Simulation summary

[PBEsol] Nb2Ru6B in Fm-3m, (111) surface, 4.5 Å film: surface energy γ = 2.9 J m-2
[PET-MAD-S 1.6 (machine-learned potential)] FrPbBi in #44, (010) slab, 10.8 Å film: surface energy γ = 0.2 J m-2
[HSE06] HfSi2C3 in #44, (100) slab, 9.6 Å film: surface energy γ = 2.0 J m-2
[GAM] Y2Ir3Ga in #194, (10-10) slab, 14.2 Å film (remark: doubtful: it includes the strain energy of another functional's geometry): surface energy γ = 1.9 J m-2